rubidium neodymium telluride (RbNdTe4) (P4/nbm), evaluated at temperature T = 300 K / r2SCAN+rVV10 / median speed (heat carriers along the best direction): 1.4 km/s / median lifetime (heat carriers along the best direction): 10 ps
CdCl2-type NiCl2 (R-3m), evaluated at temperature T = 300 K / r2SCAN+U+rVV10 / median speed (heat carriers along the best direction): 2.4 km/s / median lifetime (heat carriers along the best direction): 6.0 ps
Y3ONTe2 (Pnma), evaluated at temperature T = 600 K / r²SCAN / median speed (heat carriers along the worst direction): 1.6 km/s / median lifetime (heat carriers along the worst direction): 7.3 ps
KBS2O8 (P4/ncc), evaluated at temperature T = 600 K / r²SCAN / median speed (heat carriers along the worst direction): 1.8 km/s / median lifetime (heat carriers along the worst direction): 2.5 ps
LaAcO2Te (I4mm), evaluated at temperature T = 300 K / r²SCAN / median speed (heat carriers along the best direction): 1.5 km/s / median lifetime (heat carriers along the best direction): 13 ps
Y2SeS2 (Immm), at 300 K / r2SCAN+rVV10 / median speed (heat carriers along the worst direction): 1.9 km/s / median lifetime (heat carriers along the worst direction): 28 ps
IrAsS4 (C2/m), evaluated at temperature T = 600 K / r2SCAN+rVV10 / median speed (heat carriers along the worst direction): 1.1 km/s / median lifetime (heat carriers along the worst direction): 41 ps
tin selenide (Sn3Se4) (R-3m), evaluated at temperature T = 300 K / r2SCAN+rVV10 / median speed (heat carriers along the worst direction): 0.67 km/s / median lifetime (heat carriers along the worst direction): 16 ps
Li2MgGeO4 (Pmn21), evaluated at temperature T = 600 K / r²SCAN / median speed (heat carriers along the worst direction): 2.5 km/s / median lifetime (heat carriers along the worst direction): 8.1 ps
SrMgAsF (P4/nmm), at 300 K / r²SCAN / median speed (heat carriers along the best direction): 1.7 km/s / median lifetime (heat carriers along the best direction): 6.0 ps
SrGaAsO (P63mc), evaluated at temperature T = 300 K / r²SCAN / median speed (heat carriers along the worst direction): 1.7 km/s / median lifetime (heat carriers along the worst direction): 17 ps
α-MgCl2, evaluated at temperature T = 300 K / r2SCAN+rVV10 / median speed (heat carriers along the best direction): 2.7 km/s / median lifetime (heat carriers along the best direction): 4.2 ps
Tl2B2Se7 (C2/c), evaluated at temperature T = 600 K / r2SCAN+rVV10 / median speed (heat carriers along the worst direction): 0.90 km/s / median lifetime (heat carriers along the worst direction): 7.3 ps
PrZnSbO (P4/nmm), evaluated at temperature T = 300 K / r²SCAN / median speed (heat carriers along the worst direction): 1.4 km/s / median lifetime (heat carriers along the worst direction): 29 ps
strontium aluminum phosphide (Sr3AlP3) (Pnma), evaluated at temperature T = 600 K / r2SCAN+rVV10 / median speed (heat carriers along the best direction): 1.6 km/s / median lifetime (heat carriers along the best direction): 3.4 ps
MgNiSi2O6 (C2/c), at 300 K / r2SCAN+U / median speed (heat carriers along the worst direction): 2.7 km/s / median lifetime (heat carriers along the worst direction): 7.8 ps